## LiWO$_2$(PO$_4$) (Pna2$_1$, #33)
derived from HSE06, and from the study of self-trapping (r2SCAN, with the carrier's self-interaction removed) results
calculated band gap E$_g$ less the depth of the STH state: 2.92 eV